{"formula": "low-density amorphous InGaZnO4 (5.53 g/cm³)", "case": "O atom (bonded to 3 In and 1 Zn; 2.51 Å from the defect) at interstitial H (charge -1; as H on metal; nearest metals In at 1.8 Å, In at 2.0 Å, In at 3.3 Å, Zn at 3.4 Å and Ga at 3.4 Å)", "xc": "r²SCAN", "remark": "such values missed their lab check; a learned potential made the glass; usually not the lowest form at this charge", "quadrupole coupling C_Q of ¹⁷O [MHz]": 3.47, "field-gradient asymmetry η": 0.56}
{"formula": "a-InGaZnO (In:Ga:Zn = 3:1:2)", "case": "O atom (bonded to 1 In, 1 Ga and 1 Zn at 1.86 to 2.13 Å), sample 1, generated by quenching, no defect introduced", "xc": "r²SCAN", "remark": "such values missed their lab check; a learned potential made the glass", "quadrupole coupling C_Q of ¹⁷O [MHz]": 3.85, "field-gradient asymmetry η": 0.77}
{"formula": "amorphous In-Ga-Zn oxide (In:Ga:Zn = 4:2:3)", "case": "O atom (of a hydroxyl; neighbours In at 2.17 Å (which has 5 O), In at 2.32 Å (6 O), In at 2.43 Å (5 O); H at 0.977 Å; 0.98 Å from the defect) at an O vacancy holding two H (charge +2; as one H on metal and a hydroxyl; the missing O was bonded to 3 In; nearest metals In at 2.1 Å, In at 2.5 Å, Zn at 2.8 Å, In at 2.9 Å and Zn at 3.4 Å)", "xc": "LAK on r²SCAN geometries", "remark": "such values missed their lab check; a learned potential made the glass", "quadrupole coupling C_Q of ¹⁷O [MHz]": -6.07, "field-gradient asymmetry η": 0.55}